First-principles data

Formula & System & Method & Remark & Result \\
\hline
gas-phase reaction GeH4 + H2O → GeH3(OH) + H2 & - & PBE0-D3(BJ) & - & imaginary frequency of the transition state (absolute value) 1365 cm^-1; length of the O-H bond being cleaved at the first-order saddle point 1.155 angstrom; length of the Ge-H bond being cleaved at the first-order saddle point 1.922 angstrom; d‡(H···H), forming bond 1.088 angstrom; length of the incipient Ge-O bond at the first-order saddle point 2.023 angstrom \\
gas-phase reaction Ga(NMe2)3 + HF → GaF(NMe2)2 + HNMe2 & - & PBE0-D3(BJ) & - & imaginary frequency of the transition state (absolute value) 122 cm^-1; length of the F-H bond being cleaved at the first-order saddle point 1.040 angstrom; length of the Ga-N bond being cleaved at the first-order saddle point 1.905 angstrom; length of the incipient N-H bond at the first-order saddle point 1.430 angstrom; length of the incipient Ga-F bond at the first-order saddle point 2.516 angstrom \\
the gas-phase reaction Ti(C5Me5)(OtBu)3 → Ti(C5Me5)(OH)(OtBu)2 + Me2C=CH2 & - & PBE0-D3(BJ) & - & imaginary frequency of the transition state (absolute value) 992 cm^-1; length of the C-H bond being cleaved at the first-order saddle point 1.195 angstrom; length of the O-C bond being cleaved at the first-order saddle point 2.328 angstrom; length of the incipient O-H bond at the first-order saddle point 1.542 angstrom \\
gas-phase reaction SiCl3OC(CH3)(CHC(CH3)(O)) → CH3C(O)CHCCH2 + SiCl3OH & - & PBE0-D3(BJ) & - & imaginary frequency of the transition state (magnitude) 1193 cm^-1; transition-state C–H bond length for the bond being broken 1.223 angstrom; transition-state C–O bond length for the bond being broken 2.242 angstrom; transition-state O–H distance for the bond being formed 1.469 angstrom \\
gas-phase reaction P(NiPr2)3 → P(NHiPr)(NiPr2)2 + propene & - & PBE0-D3(BJ) & - & imaginary frequency of the transition state (absolute value) 562 cm^-1; length of the C-H bond being cleaved at the first-order saddle point 1.741 angstrom; length of the N-C bond being cleaved at the first-order saddle point 1.578 angstrom; length of the incipient N-H bond at the first-order saddle point 1.108 angstrom \\
gas-phase reaction Zr(NEtMe)4 → ZrH(NEtMe)3 + MeN=CHMe & - & PBE0-D3(BJ) & - & imaginary frequency of the transition state (absolute value) 137 cm^-1; length of the C-H bond being cleaved at the first-order saddle point 2.072 angstrom; length of the Zr-N bond being cleaved at the first-order saddle point 2.494 angstrom; length of the incipient Zr-H bond at the first-order saddle point 1.954 angstrom \\
gas-phase reaction Ag(OEt) → Ag(OH) + C2H4 & - & ωB97M-V & the program warned about an electronic state & imaginary frequency of the transition state (absolute value) 1302 cm^-1; length of the C-H bond being cleaved at the first-order saddle point 1.607 angstrom; length of the O-C bond being cleaved at the first-order saddle point 1.523 angstrom; length of the incipient O-H bond at the first-order saddle point 1.118 angstrom \\
the gas-phase reaction Al(CH3)Br2 → AlBr + CH3Br & - & PBE0-D3(BJ) & - & imaginary frequency of the transition state (magnitude) 742 cm^-1; transition-state Al–Br bond length for the bond being broken 2.482 angstrom; transition-state Al–C bond length for the bond being broken 2.678 angstrom; transition-state C–Br distance for the bond being formed 2.393 angstrom \\
the gas-phase reaction Pt(CH3)2(cod) → Pt(cyclo[CH2CH2CHCHCH2CHCHCH])(CH3) + CH4 & cod: 1,5-cyclooctadiene & PBE0-D3(BJ) & a bond opens before this saddle, over an unknown barrier & imaginary frequency of the transition state (magnitude) 1065 cm^-1; transition-state C–H bond length for the bond being broken 1.764 angstrom; transition-state Pt–C bond length for the bond being broken 2.143 angstrom; transition-state C–H distance for the bond being formed 1.59 angstrom \\
gas-phase reaction SiH2(NEt2)2 + NH3 → SiH(NH2)(NEt2)2 + H2 & - & PBE0-D3(BJ) & - & imaginary frequency of the transition state (absolute value) 1340 cm^-1; length of the N-H bond being cleaved at the first-order saddle point 1.264 angstrom; length of the Si-H bond being cleaved at the first-order saddle point 1.860 angstrom; d‡(H···H), forming bond 1.066 angstrom; length of the incipient Si-N bond at the first-order saddle point 1.878 angstrom \\
gas-phase reaction SiPh(OMe)3 → SiHPh(OMe)2 + HCHO & - & PBE0-D3(BJ) & - & imaginary frequency of the transition state (absolute value) 416 cm^-1; length of the C-H bond being cleaved at the first-order saddle point 1.450 angstrom; length of the Si-O bond being cleaved at the first-order saddle point 2.285 angstrom; length of the incipient Si-H bond at the first-order saddle point 1.598 angstrom \\
gas-phase reaction CdMe2 + HF → CdMeF + CH4 & - & PBE0-D3(BJ) & - & imaginary frequency of the transition state (absolute value) 1062 cm^-1; length of the F-H bond being cleaved at the first-order saddle point 1.190 angstrom; length of the Cd-C bond being cleaved at the first-order saddle point 2.334 angstrom; length of the incipient C-H bond at the first-order saddle point 1.383 angstrom; length of the incipient Cd-F bond at the first-order saddle point 2.272 angstrom \\
the gas-phase reaction InMe2Cl + HF → InMeFCl + CH4 & - & PBE0-D3(BJ) & - & imaginary frequency of the transition state (absolute value) 1048 cm^-1; length of the F-H bond being cleaved at the first-order saddle point 1.155 angstrom; length of the In-C bond being cleaved at the first-order saddle point 2.337 angstrom; length of the incipient C-H bond at the first-order saddle point 1.429 angstrom; length of the incipient In-F bond at the first-order saddle point 2.209 angstrom \\
the gas-phase reaction BH3 + H2O → BH2(OH) + H2 & - & PBE0-D3(BJ) & - & imaginary frequency of the transition state (absolute value) 1343 cm^-1; length of the O-H bond being cleaved at the first-order saddle point 1.263 angstrom; length of the B-H bond being cleaved at the first-order saddle point 1.333 angstrom; d‡(H···H), forming bond 1.027 angstrom; length of the incipient B-O bond at the first-order saddle point 1.578 angstrom \\
gas-phase reaction AlCl2(NEtMe) → AlCl2(NHMe) + C2H4 & - & PBE0-D3(BJ) & - & imaginary frequency of the transition state (absolute value) 1345 cm^-1; length of the C-H bond being cleaved at the first-order saddle point 1.639 angstrom; length of the N-C bond being cleaved at the first-order saddle point 1.537 angstrom; length of the incipient N-H bond at the first-order saddle point 1.183 angstrom \\
gas-phase reaction cyclo[CH(SiI3)CHCHCHCH] → cyclo[C(SiI2)CHCHCHCH] + HI & - & PBE0-D3(BJ) & - & imaginary frequency of the transition state (magnitude) 569 cm^-1; transition-state C–H bond length for the bond being broken 1.752 angstrom; transition-state Si–I bond length for the bond being broken 3.144 angstrom; transition-state I–H distance for the bond being formed 1.773 angstrom \\
gas-phase reaction SnMe4 + H2O → SnMe3(OH) + CH4 & - & PBE0-D3(BJ) & - & imaginary frequency of the transition state (absolute value) 1278 cm^-1; length of the O-H bond being cleaved at the first-order saddle point 1.182 angstrom; length of the Sn-C bond being cleaved at the first-order saddle point 2.547 angstrom; length of the incipient C-H bond at the first-order saddle point 1.437 angstrom; length of the incipient Sn-O bond at the first-order saddle point 2.242 angstrom \\
gas-phase reaction Pb(NMe2)2 → PbH(NMe2) + MeN=CH2 & - & PBE0-D3(BJ) & - & imaginary frequency of the transition state (absolute value) 730 cm^-1; length of the C-H bond being cleaved at the first-order saddle point 1.674 angstrom; length of the Pb-N bond being cleaved at the first-order saddle point 2.487 angstrom; length of the incipient Pb-H bond at the first-order saddle point 1.980 angstrom \\
the gas-phase reaction In(OtBu)3 + H2S → In(OtBu)2(SH) + tBuOH & - & PBE0-D3(BJ) & - & imaginary frequency of the transition state (absolute value) 168 cm^-1; length of the S-H bond being cleaved at the first-order saddle point 1.433 angstrom; length of the In-O bond being cleaved at the first-order saddle point 2.064 angstrom; length of the incipient O-H bond at the first-order saddle point 1.605 angstrom; length of the incipient In-S bond at the first-order saddle point 2.697 angstrom \\
gas-phase reaction Ba(NEtMe)2 → BaH(NEtMe) + MeN=CHMe & - & PBE0-D3(BJ) & - & imaginary frequency of the transition state (absolute value) 116 cm^-1; length of the C-H bond being cleaved at the first-order saddle point 2.610 angstrom; length of the Ba-N bond being cleaved at the first-order saddle point 2.757 angstrom; length of the incipient Ba-H bond at the first-order saddle point 2.344 angstrom \\
gas-phase reaction IrCp(cod) + NH3 → Ir(NH2)(cod) + CpH & cod: 1,5-cyclooctadiene & ωB97M-V & - & imaginary frequency of the transition state (absolute value) 942 cm^-1; length of the N-H bond being cleaved at the first-order saddle point 1.492 angstrom; length of the Ir-C bond being cleaved at the first-order saddle point 3.191 angstrom; length of the incipient C-H bond at the first-order saddle point 1.251 angstrom; length of the incipient Ir-N bond at the first-order saddle point 2.052 angstrom \\
gas-phase reaction Si(NEt2)4 → Si(NHEt)(NEt2)3 + C2H4 & - & PBE0-D3(BJ) & - & imaginary frequency of the transition state (absolute value) 586 cm^-1; length of the C-H bond being cleaved at the first-order saddle point 1.798 angstrom; length of the N-C bond being cleaved at the first-order saddle point 1.575 angstrom; length of the incipient N-H bond at the first-order saddle point 1.110 angstrom \\
the gas-phase reaction Hhfac → CF3CCC(CF3)O + H2O & Hhfac: hexafluoroacetylacetone (enol), hfac: hexafluoroacetylacetonate & PBE0-D3(BJ) & - & imaginary frequency of the transition state (magnitude) 1384 cm^-1; transition-state C–H bond length for the bond being broken 1.596 angstrom; transition-state C–O bond length for the bond being broken 1.513 angstrom; transition-state O–H distance for the bond being formed 1.139 angstrom \\
gas-phase reaction WO2(OtBu)2 → WO2(OH)(OtBu) + Me2C=CH2 & - & ωB97M-V & - & imaginary frequency of the transition state (absolute value) 225 cm^-1; length of the C-H bond being cleaved at the first-order saddle point 1.142 angstrom; length of the O-C bond being cleaved at the first-order saddle point 2.886 angstrom; length of the incipient O-H bond at the first-order saddle point 1.783 angstrom \\
gas-phase reaction Ga(OEt)3 + H2O → Ga(OH)(OEt)2 + EtOH & - & PBE0-D3(BJ) & - & imaginary frequency of the transition state (absolute value) 985 cm^-1; length of the O-H bond being cleaved at the first-order saddle point 1.202 angstrom; length of the Ga-O bond being cleaved at the first-order saddle point 1.935 angstrom; length of the incipient O-H bond at the first-order saddle point 1.238 angstrom; length of the incipient Ga-O bond at the first-order saddle point 1.963 angstrom \\
gas-phase reaction YH3 + H2O → YH2(OH) + H2 & - & PBE0-D3(BJ) & - & imaginary frequency of the transition state (absolute value) 649 cm^-1; length of the O-H bond being cleaved at the first-order saddle point 1.123 angstrom; length of the Y-H bond being cleaved at the first-order saddle point 2.121 angstrom; d‡(H···H), forming bond 1.196 angstrom; length of the incipient Y-O bond at the first-order saddle point 2.218 angstrom \\
gas-phase reaction AsH2(tBu) + H2O → AsH(tBu)(OH) + H2 & - & PBE0-D3(BJ) & - & imaginary frequency of the transition state (absolute value) 1256 cm^-1; length of the O-H bond being cleaved at the first-order saddle point 1.127 angstrom; length of the As-H bond being cleaved at the first-order saddle point 1.997 angstrom; d‡(H···H), forming bond 1.122 angstrom; length of the incipient As-O bond at the first-order saddle point 2.063 angstrom \\
the gas-phase reaction AlH2(NHtBu) → AlH2(NH2) + Me2C=CH2 & - & PBE0-D3(BJ) & - & imaginary frequency of the transition state (absolute value) 1331 cm^-1; length of the C-H bond being cleaved at the first-order saddle point 1.667 angstrom; length of the N-C bond being cleaved at the first-order saddle point 1.597 angstrom; length of the incipient N-H bond at the first-order saddle point 1.159 angstrom \\
gas-phase reaction OsCp2 + NH3 → OsCp(NH2) + CpH & - & PBE0-D3(BJ) & - & imaginary frequency of the transition state (absolute value) 1093 cm^-1; length of the N-H bond being cleaved at the first-order saddle point 1.430 angstrom; length of the Os-C bond being cleaved at the first-order saddle point 2.966 angstrom; length of the incipient C-H bond at the first-order saddle point 1.282 angstrom; length of the incipient Os-N bond at the first-order saddle point 2.058 angstrom \\
gas-phase reaction CdMe2 + H2O → CdMe(OH) + CH4 & - & PBE0-D3(BJ) & - & imaginary frequency of the transition state (absolute value) 1380 cm^-1; length of the O-H bond being cleaved at the first-order saddle point 1.240 angstrom; length of the Cd-C bond being cleaved at the first-order saddle point 2.415 angstrom; length of the incipient C-H bond at the first-order saddle point 1.409 angstrom; length of the incipient Cd-O bond at the first-order saddle point 2.212 angstrom \\
gas-phase reaction Rh(EtCp)(chd) + H2 → RhH(chd) + EtCpH & chd: 1,3-cyclohexadiene & PBE0-D3(BJ) & - & imaginary frequency of the transition state (absolute value) 1064 cm^-1; H···H separation in the TS geometry for the bond undergoing cleavage 1.226 angstrom; length of the Rh-C bond being cleaved at the first-order saddle point 2.663 angstrom; length of the incipient C-H bond at the first-order saddle point 1.467 angstrom; length of the incipient Rh-H bond at the first-order saddle point 1.605 angstrom \\
the gas-phase reaction Ge(hfac)2 + H2O → Ge(OH)(hfac) + Hhfac & hfac: hexafluoroacetylacetonato & PBE0-D3(BJ) & - & imaginary frequency of the transition state (absolute value) 433 cm^-1; length of the O-H bond being cleaved at the first-order saddle point 1.222 angstrom; length of the Ge-O bond being cleaved at the first-order saddle point 3.640 angstrom; length of the incipient O-H bond at the first-order saddle point 1.166 angstrom; length of the incipient Ge-O bond at the first-order saddle point 1.905 angstrom \\